Computed values

Calculations on C26H6F4N4S4 (space group P-1, no. 2) with r2SCAN+rVV10 yield an electron effective mass along [100] of 0.59 m_0 and a m_e* (14° from [011]) of 12 m_0. Calculations on SrWMnP2 (space group I-4m2, no. 119) with r2SCAN meta-GGA yield a σ_abs/V for a small spherical nanoparticle in water at λ = 400–700 nm of 17 μm²/μm³ and a σ_abs/V for a small spherical nanoparticle in water at λ = 700–1350 nm of 8.3 μm²/μm³. Calculations on CaLaCoFeO6 (space group Pc, no. 7) with r2SCAN+U shifted to the HSE06 gap yield a calculated absorption threshold measured from the band-gap energy of 0.61 eV, an E_onset (direct absorption, α = 10/μm) of 1.88 eV, a direct-transition absorption coefficient α(589 nm) of 56 per μm and a η_max of an ideal 0.5 μm thick solar cell (direct transitions only) of 15.7 %. With r2SCAN meta-GGA, we obtain for Cs4Ag3F10 (space group I4/mmm, no. 139) a mean Bader charge on cesium atoms of 0.92 e, a mean Bader charge on silver atoms of 1.20 e and a mean Bader charge on fluorine atoms of -0.73 e. Calculations on Ti3VGe2C2 (space group P3m1, no. 156) with r2SCAN meta-GGA yield an E_form of -0.80 eV atom⁻¹. With r2SCAN meta-GGA, we obtain for NaTl (sodium thallide) (space group Cmcm, no. 63) a σ_abs/V for a small spherical nanoparticle in water at λ = 400–700 nm of 24 μm²/μm³ and a σ_abs/V for a small spherical nanoparticle in water at λ = 700–1350 nm of 4.1 μm²/μm³. With HSE06 hybrid DFT, we obtain for TaIBr3 (space group Immm, no. 71) a calculated E_g^dir of 1.89 eV, a bandgap calculated with spin–orbit coupling (SOC) of 1.79 eV and a calculated minimum direct band gap with spin-orbit coupling of 1.79 eV. Calculations on PrCu2Si2 (space group I4/mmm, no. 139) with r2SCAN meta-GGA yield a plasma energy ħω_p of 5.28 eV, an rms Fermi velocity ⟨v_F²⟩^(1/2) of 8.67 ×10⁵ m/s, a ρ_0λ product of 15.6 ×10⁻¹⁶ Ω m², a lowest plasma frequency ω_p of 5.25 eV, a largest intraband plasma frequency of 5.33 eV and a best-axis ρλ of 14.4 ×10⁻¹⁶ Ω m². With r2SCAN meta-GGA, we obtain for MnNi6Rh5 (space group Immm) a density of states at the Fermi level of 0.85 per eV per atom. Calculations on PtAg3 (space group P-6m2, no. 187) with r2SCAN meta-GGA yield an average Bader volume of Pt of 17.8 Å³ and an average Bader volume of Ag of 16.1 Å³. Calculations on Na2Cd2PoO6 (space group C2/m) with r2SCAN meta-GGA yield a hole eff. mass (10° from [101]) of 4.4 m_0, a hole mass along the b-axis of 5.9 m_0 and a hole eff. mass (10° from [10−1]) of 21 m_0. Calculations on Sr3Ga2ZrO8 (space group P-3m1, no. 164) with r2SCAN meta-GGA yield an in-plane (ab) electron effective mass of 0.48 m_0 and an electron effective mass m_e* along the c direction of 0.49 m_0. Calculations on K3Ac2ScS6 (space group C2/m, no. 12) with r2SCAN+rVV10 yield an average volume per atom of 28.1 Å³/atom. Calculations on Ta3Mn8Ga (space group P3m1) with r2SCAN meta-GGA yield a smallest manganese–manganese separation d_min of 2.37 angstrom, a first-neighbor distance r(Ta–Mn) of 2.80 angstrom and a first-neighbor distance r(Mn–Ga) of 2.81 angstrom. With r2SCAN meta-GGA, we obtain for PdSb2O6 (space group P-31m) an in-plane (ab) electron effective mass of 2.7 m_0 and an electron effective mass m_e* along the c direction of 2.8 m_0. With r2SCAN meta-GGA, we obtain for NbVB3 (space group Cmcm, no. 63) an elastic tensor component C44 of 231 GPa, an elastic tensor component C55 of 273 GPa and an elastic tensor component C66 of 229 GPa.